{"formula": "CH3C(CH3)OH(ads) → CH3C(CH3)O(ads) + H(ads) on the Ru(0001) surface", "xc": "harmonic transition-state theory on optB88-vdW//rev-vdW-DF2", "remark": "the same calculation in rev-vdW-DF2 missed its lab check on barriers", "log10 of the forward rate constant in s⁻¹ (200 °C)": 7.0, "log10 of the forward rate constant in s⁻¹ (300 °C)": 8.1, "log10 of the forward rate constant in s⁻¹ (400 °C)": 8.9, "log10 of the backward rate constant in s⁻¹ (300 °C, per site at unit coverages)": 2.2}